At the DD-PBE0 on HSE06 geometries level, Cl on C's site next to N on C's site in 4H-SiC (P63mc) (4H polytype, charge +1, spin 1/2, on the hexagonal site of C and the hexagonal site of C, about C1 symmetry, nucleus: Si with 3 C at 1.83 Å, 1 Cl at 2.43 Å and 2 Si at 2.64 Å, with the most spin) shows a spin density integrated over the atom's Voronoi cell of 0.293 electrons. At the RPBE//r²SCAN+rVV10 level, the etch step (*O)3SiF + HCl(g) + NH3(g) → (*O)2SiClF + *OH + NH3(g) (HCl breaking the Si-O back bond, with NH3 as the proton's relay) on amorphous SiO2 with 4.1 OH per nm² (at the Si that starts bonded to F at 1.58, O at 1.60, O at 1.61 and O at 1.63 Å, whose 1.63 Å bond breaks, 1.45 nm² cell) (remark: r2SCAN+rVV10 missed its lab check on barriers; a higher saddle may lie on the way; one patch of a glass that a learned potential made; one site of one small amorphous model; the reference surface relaxed to a lower form; the saddle covers only a later part of the step; the surface is metastable, as it has a lower form) shows an E_TS (relative to separated reactants) of 0.70 eV. According to r²SCAN on HSE06 geometries, Hf-site Sc adjacent to Hf-site Si (ScHf–SiHf) in polar orthorhombic HfO2 (Pca21) (charge 0, spin 1/2, about C1 symmetry, nucleus: Hf with 7 O at 2.05 to 2.37 Å, 3.57 Å from the atom with the most spin) (remark: a lower, rearranged state exists; the electron may be partly the host's own; the isotropic part lacks core polarization) has an isotropic hyperfine coupling constant of ¹⁷⁷Hf of -5.16 MHz and a dipolar ¹⁷⁷Hf hyperfine coupling constant T (A∥ = a_iso + 2T) of 0.13 MHz. According to rev-vdW-DF2, Ir(CH2CHCH2)(CO)3 on CO-precovered Ir(211) (7.7 CO/nm²) (1.82 nm² surface supercell) (remark: an adsorbed state may be short-lived; it may split as it lands) has a longest C-O bond length in the adsorbate of 1.18 Å. At the rev-vdW-DF2 level, the decomposition of Al(CH3)3* to Al(CH3)2* + CH3* on Cl-covered Al/Sc-terminated Al3Sc(111) at 8.6 Cl/nm² (1.16 nm² surface supercell) (remark: this method puts whole depositions too far uphill; the layer rearranges into a higher form than its reference, and a lower one may exist) shows a ΔE of reaction with adsorbates at infinite separation of -0.48 eV. According to PBEsol ΔSCF on r²SCAN+rVV10 geometries, an O atom (bonded to O, and to Ga of the surface) of intact adsorbed O3 on clean GaN(10-10) surface (coverage 1.01 × 10¹⁴ cm⁻²) (remark: its lab check passed, but had no case like this; at best metastable, as a reacted form is lower; less sure, as electrons probably drifted into a level that the hole pulls down) has a BE(O 1s) relative to E_vac of the surface prior to adsorption (single-line experimental calibration) of 536.72 eV. According to ωB97X-D3(BJ), the transition state of the gas-phase abstraction Mo(PhMe)2 + H → Mo(cyclo[C(CH2)CHCHCHCHCH])(PhMe) + H2 (doublet path) has a distance between the C and H atoms of the bond being broken of 1.30 Å, a breaking-bond C-H MBO of 0.56, a r_H–H (bond being formed) of 0.99 Å and a forming-bond H-H bond order (Mayer) of 0.42. According to DD-r²SCAN, Si-site P adjacent to a Si vacancy defect (PSi–VSi) in ZrSiO4 (I41/amd) (lowest-energy configuration for each charge state) (remark: not checked against measurements) has a P_min (q = -3, E_F at VBM), lowest principal value of the elastic dipole tensor P_ij (P > 0 for expansion) of 14.2 eV, a middle eigenvalue of the elastic dipole tensor, charge state -3, E_F at the valence band maximum (positive for lattice expansion) of 14.5 eV and a highest elastic dipole principal value for the defect with charge -3, Fermi level at the top of the valence band (expansion positive) of 20.5 eV. At the level of a mean-field microkinetic model on optB88-vdW//rev-vdW-DF2 (worse than guessing on published processes), thermal (plasma-free) ALD of Mo on Mo(111), MoO2I2 + NH3 chemistry (doses: 10 Pa for 2 s then 100 Pa for 10 s, with 5 s purges) (remark: this model missed its lab check; a real surface may go on oxidising; saturation is unsure, as dense layers rebuild the surface; no growth of Mo, with solid MoO2 favoured; that may be false, as this functional puts deposition too far uphill; the precursor alone deposits more if its residues can form a compound) shows a net GPC (Mo, 300 °C) of 0.00 atoms/nm² and a net GPC (Mo, 400 °C) of 0.036 atoms/nm². According to transition-state theory with Eckart tunneling on PBE0-D3(BJ)//ωB97X-D3(BJ), the gas-phase ligand exchange TaCp(CO)4 + AlH3 → TaH(CO)4 + AlH2Cp (remark: not checked against measurements; in ωB97M-V at 300 °C it's limited by the products' separation, so only an upper bound) has a log10 rate constant (cm3 molecule-1 s-1, 100 °C, high-P limit) of -38.9, a log10 rate constant (cm3 molecule-1 s-1, 200 °C, high-P limit) of -32.1, a log10 rate constant (cm3 molecule-1 s-1, 300 °C, high-P limit) of -27.7 and a log10 rate constant (cm3 molecule-1 s-1, 400 °C, high-P limit) of -24.5. At the r²SCAN on HSE06 geometries level, a substitutional Te dopant adjacent to an interstitial F atom (Te_Si–F_i) in diamond cubic Si (charge 0, spin 1/2, about C3v symmetry, nucleus: Si with 4 Si at 2.35 to 2.36 Å, 3.68 Å from the atom with the most spin, mean of 6 alike) (remark: the cell is far too small for this state; sensitive to the k-mesh) shows a spin density integrated over the atom's Voronoi cell of 0.011 electrons. According to r²SCAN on HSE06 geometries, a substitutional Co dopant (CoGe) in diamond-cubic Ge (Fd-3m) (at the measured lattice, charge -2, spin 3/2, about Td symmetry, nucleus: Ge with 4 Ge at 2.44 to 2.46 Å, 3.97 Å from the atom with the most spin, mean of 12 alike) has a spin density integrated over the atom's Voronoi cell of 0.019 electrons. According to r²SCAN on r²SCAN+rVV10 geometries, a C atom (bonded to 3 H and Al; one of 2 alike) of intact adsorbed AlMe3 on bare (101) surface of anatase TiO2 (coverage 0.86 × 10¹⁴ cm⁻²) has a Bader charge on C in the ground state of -0.71 e, a Bader atomic charge q(C) in the core-hole final state, hole charge counted of -1.37 e and a number of electrons gained by the adsorbate on core-hole formation from Bader analysis, which overestimates the charge transfer of 0.12. According to HSE06 on r²SCAN geometries, an O atom (bonded to 4 Zn; 3.45 Å from the defect) at an O vacancy with one H 3.7 Å away (charge -1; as H on metal; the missing O was bonded to 1 In and 2 Zn; the metals nearest to the vacant site are Zn at 1.7 Å, In at 1.8 Å, Zn at 1.8 Å, Zn at 3.0 Å and In at 3.4 Å) in amorphous In-Zn mixed oxide with a molar In-to-Zn ratio of 2:1 (remark: such values missed their lab check; a learned potential made the glass; it may ionize in a larger cell; metals trap two of the electrons, and in HSE06 such forms are almost never as stable as charge +1) has a ¹⁷O quadrupolar coupling constant C_Q of 3.18 MHz. At the DD-r²SCAN level, In-site Ta (TaIn) in zinc-blende InP (lowest-energy configuration for each charge state) shows an isotropic elastic dipole in charge state +2 with the Fermi level at the VBM (positive for lattice expansion) of 0.3 eV. According to B3LYP-D4/C-PCM with 12 explicit outer waters, the monoanion [TeF2(OH)3]⁻ in water solution (square pyramidal, singlet) has an average first-shell Te–F distance of 2.245 Å, a mean Te–O(hydroxo) distance of 1.997 Å, a number of H-bonds donated to outer-shell waters of 3 and a H-bond count with outer waters (solute as acceptor) of 7. According to ωB97M-V/C-PCM//B3LYP-D4, the aqueous cleavage of the Ge-O bond of Ge(OH)3-OSiH3 (a cluster model of SiGe's oxide) by HF (4 further explicit waters, etchant at 1 mol/L, an alternative to the lowest path found, associative path) (remark: this method missed its lab check) has an overall free-energy barrier ΔG‡ (25 °C, largest climb from the reactants or any earlier minimum) of 51.0 kJ/mol. At the ωB97M-V//ωB97X-D3(BJ) level, the gas-phase dissociation Hf(OMe)4(thf)⁺ → Hf(OMe)4⁺ + THF (thf: tetrahydrofuran) (remark: not checked against measurements) shows a fragmentation energy at 0 K of 1.71 eV. According to ωB97M-V/SMD//B3LYP-D4, the first transition state in the aqueous oxidation of the Si-B bond of SiF3-BH3⁻ (a cluster model of boron-doped silicon) by peracetic acid (3 further explicit waters, etchant at 1 mol/L, multistep oxidation; at this point: Si-O forms and 2 H transfers) has a Wiberg bond index (WBI) for the Si-B bond to the departing group of 0.94, a q_IAO(central Si) of 1.70 e, a partial charge on the leaving boron from intrinsic atomic orbital analysis of -0.83 e and a Wiberg index of the developing Si···O bond of 0.40. According to RPBE, solute Co at the coherent Ir(111)/Ru(0001) heterointerface (0.77 nm² of interface per solute atom, supercell with 1:1 surface cells, rotation angle 0°, in-plane strains in Ru of 0.5% and 0.5%) (remark: the same calculation in r2SCAN missed its lab check; an idealized interface, with no sites tried inside the Ru; the conductor would break within itself first) has a free-surface minus interface segregation energy per solute atom (Rice-Wang, negative = embrittling), with the solute on the Ir fracture surface of -0.22 eV. According to r²SCAN + a Boltzmann size-effect model, WNi4 (I4/m) ((111) top surface, current in that plane and perpendicular to [10-1], single crystal with fully diffuse surfaces) (remark: not checked against measurements; its bulk resistivity comes from a calculation that missed its lab check) has an electrical resistivity at T = 295 K for a square cross-section interconnect line with 5 nm width of 59.5 μΩ-cm, an electrical resistivity at T = 295 K for a square cross-section interconnect line with 10 nm width of 44.5 μΩ-cm and an electrical resistivity at T = 295 K for a square cross-section interconnect line with 20 nm width of 37.1 μΩ-cm. At the r²SCAN level, the (210) surface plane of ZrC (Fm-3m) (15.8 Å thick slab, stepped cleavage, 4.71 × 10.54 Å surface cell, C atom 1.87 Å below the topmost atom) shows a QTAIM atomic charge of -1.90 e and a nearest C–Zr separation of 2.156 Å. At the ωB97M-V/SMD//B3LYP-D4 level, H3PO4-mediated Si–N bond cleavage in the SiF3-NHSi(OH)3 cluster model of SiN_x in water (3 additional explicit water molecules, 1 M etchant, associative mechanism) (remark: this method missed its lab check) shows an electronic energy of the pre-reaction complex with respect to the separated reactants of -50.4 kJ/mol, an electronic energy of adduct IM1 with respect to the separated reactants of -71.9 kJ/mol, a TS2 electronic energy (H transfer, vs. free reactants) of -39.6 kJ/mol, an electronic energy of the second intermediate (adduct) relative to the isolated reactants of -95.5 kJ/mol, a ΔE‡_elec (separated reactants → TS3, Si–O bond formation) of -73.8 kJ/mol and an electronic energy of INT3 (adduct) relative to the separated reactants of -122.4 kJ/mol. At the RPBE//r²SCAN+rVV10 level, the reaction O-H* + SiH2Cl2 → O-SiH2Cl* + HCl (first ligand exchange) on hydroxylated bixbyite In2O3(111) bearing 3.4 bridging OH groups per nm² (1.78 nm² surface cell) (remark: r2SCAN+rVV10 missed its lab check on barriers; a higher saddle may lie on the way; the saddle covers only part of the step) shows a transition-state energy above the adsorbed reactants of 0.74 eV and an energy of the transition state with respect to the infinitely separated reactants of 0.39 eV.